1. the aqueous cleavage of the Si-N bond of Si(NH2)3-NHSi(NH2)3 (a cluster model of silicon nitride) by OH⁻, 3 further explicit waters, etchant at 1 mol/L, associative path: ωB97M-V/SMD//B3LYP-D4 (remark: this method missed its lab check) IM3 adduct electronic energy (vs. free reactants) -17.9 kJ/mol, electronic energy of the fourth transition state relative to the separated reactants (Si-N breaks and 2 H transfers) -6.4 kJ/mol, electronic energy of the product complex relative to the isolated reactants -96.1 kJ/mol
2. neutral aqueous hydrolysis of B(OH)2–OB(OH)2 (a cluster mimicking B2O3) at the B–O bond, 3 further explicit waters, in pure water, associative path: ωB97M-V/SMD//B3LYP-D4 (remark: this method missed its lab check) IM3 adduct electronic energy (vs. free reactants) -1.6 kJ/mol, electronic energy of TS4 (B–O bond cleavage) relative to the separated reactants -1.7 kJ/mol, electronic energy of the product complex relative to the isolated reactants -39.9 kJ/mol
3. the aqueous cleavage of the Ge-O bond of Ge(OH)2F-OSiH3 (a cluster model of SiGe's oxide) by water, 3 further explicit waters, in pure water, associative path: ωB97M-V/SMD//B3LYP-D4 (remark: this method missed its lab check) IM3 adduct electronic energy (vs. free reactants) -40.6 kJ/mol, electronic energy of TS4 (Ge–O bond cleavage) relative to the separated reactants -30.7 kJ/mol, electronic energy of the product complex relative to the isolated reactants -36.4 kJ/mol
4. Si–Si cleavage step in silicon wet etching by aqueous HF2⁻ with NH4⁺ (cluster model Si(OH)3-SiH3), 3 further explicit waters, etchant at 1 mol/L, its parts already together, associative path: ωB97M-V/SMD//B3LYP-D4 (remark: this method missed its lab check) electronic energy of the third intermediate relative to the separated reactants (with the bond broken and a new group on the center) -15.8 kJ/mol, electronic energy of the fourth transition state relative to the separated reactants (2 H transfers) 7.2 kJ/mol, electronic energy of the product complex relative to the isolated reactants -170.8 kJ/mol
5. aqueous reaction Si(NH2)(OH)2-NH2 + F⁻ (Si–N cleavage, SiN_x cluster model), 3 further explicit waters, etchant at 1 mol/L, associative path: ωB97M-V/SMD//B3LYP-D4 (remark: this method missed its lab check) IM3 adduct electronic energy (vs. free reactants) -49.6 kJ/mol, electronic energy of TS4 (Si–N bond cleavage) relative to the separated reactants -43.2 kJ/mol, electronic energy of the product complex relative to the isolated reactants -83.2 kJ/mol
6. hydrolysis of the Si–N bond in the silicon nitride cluster model Si(NH2)(OH)2-NH2 by water in aqueous solution, 3 further explicit waters, in pure water, associative path: ωB97M-V/SMD//B3LYP-D4 (remark: this method missed its lab check) IM3 adduct electronic energy (vs. free reactants) -75.5 kJ/mol, electronic energy of TS4 (Si–N bond cleavage) relative to the separated reactants -58.3 kJ/mol, electronic energy of the product complex relative to the isolated reactants -88.6 kJ/mol